DFT results

According to r²SCAN, hexagonal GdPd2Al3 (space group P6/mmm, #191) has a TD-DFT optical penetration depth δp at λ = 30.4 nm of 17.9 nm, a TD-DFT optical penetration depth δp at λ = 58.4 nm of 21.0 nm, a 30.4 nm reflectivity calculated with time-dependent DFT of 0.90 % and a 58.4 nm reflectivity calculated with time-dependent DFT of 2.5 %.

At the r²SCAN level, tetragonal Ta3Pt4 (space group I4/mmm, #139) shows a TD-DFT optical penetration depth δp at λ = 30.4 nm of 7.0 nm, a TD-DFT optical penetration depth δp at λ = 58.4 nm of 5.9 nm, a 30.4 nm reflectivity calculated with time-dependent DFT of 2.94 % and a 58.4 nm reflectivity calculated with time-dependent DFT of 19.5 %.

At the r²SCAN level, tetragonal Nb3B2 (space group P4/mbm, #127) shows a TD-DFT optical penetration depth δp at λ = 30.4 nm of 6.3 nm, a TD-DFT optical penetration depth δp at λ = 58.4 nm of 8.3 nm, a 30.4 nm reflectivity calculated with time-dependent DFT of 4.47 % and a 58.4 nm reflectivity calculated with time-dependent DFT of 37.1 %.

At the r²SCAN level, monoclinic Sr2SiS4 (space group P2_1/m, #11) shows a TD-DFT optical penetration depth δp at λ = 30.4 nm of 62.8 nm, a TD-DFT optical penetration depth δp at λ = 58.4 nm of 15.9 nm, a 30.4 nm reflectivity calculated with time-dependent DFT of 0.59 %, a 58.4 nm reflectivity calculated with time-dependent DFT of 3.6 % and a ratio of the absorption depth at 30.4 nm to that at 58.4 nm of 3.9.